| formula | symmetry | theory | shear modulus G [GPa] | Young's modulus E [GPa] |
|---|---|---|---|---|
| Y2MnAl3 | R-3m | r²SCAN | 61 | 146 |